Calculated properties

When the recoil ejection of ZnCl from the surface of a-InGaZnO4 with OH (reconstructed), OH → Cl at 6.9 nm⁻² (outward-normal kick to the whole ZnCl group incl. shared ligands, 3 Zn-O, 1 Zn-Cl and 2 Cl-Zn bonds to the surface, Zn 1.70 Å below the highest atom, 1.16 nm² cell, 0 K) is calculated with r²SCAN (remark: a learned potential made the glass), the mean Zn-O bond length between it and the substrate before the kick is 1.97 angstrom, the length of the Zn-Cl bond anchoring it to the surface prior to recoil is 2.57 angstrom, the mean Cl-Zn bond length between it and the substrate before the kick is 2.37 angstrom, the pre-kick Zn-Cl bond length in the group is 2.53 angstrom, the net Bader (AIM) charge on the group in the pre-recoil state is 0.72 e and the q(Zn) of the kicked atom (Bader partitioning, before recoil) is 1.30 e.